Compound; System; Theory; Remark; log10 of the rate constant from the adsorbed state in s⁻¹ at 250 °C
chlorinated monoclinic HfO2(-111), with 2.3 terminal Cl and 6.9 bridging Cl per nm²; reaction Cl* + Hf(MeCp)2Me(OMe) → OMe* + Hf(MeCp)2MeCl (Hf(MeCp)2Me(OMe) = methoxo(methyl)bis(methylcyclopentadienyl)hafnium), 1.31 nm² cell, gas at 10 Pa; transition-state theory on HSE06-D3(BJ)//r²SCAN+rVV10; "r2SCAN+rVV10 missed its lab check on sticking probabilities; includes the strain of a crowded layer; with estimated vibrations"; -9.0